compound  symmetry  functional  formation energy [eV per atom]
tetragonal scandium nickel phosphide ScNi2P2  P4/nmm  r2SCAN  -0.94
monoclinic barium lanthanum plutonium oxide Ba2LaPuO6  P2_1/c  r2SCAN  -3.30
TiFeCoZn  Pmmm  r2SCAN  -0.11
orthorhombic Ca2Cu3Ga5 intermetallic  Ibam  r2SCAN  -0.39
orthorhombic CeCu2Al5 intermetallic  Immm  r2SCAN  -0.40
monoclinic cesium strontium uranium telluride Cs3Sr2UTe6  C2/m  r2SCAN+rVV10  -1.48
hexagonal yttrium palladium antimonide YPd6Sb4  P-6m2  r2SCAN  -0.58
tetragonal Sr3Zn2In intermetallic  P4/mmm  r2SCAN  -0.29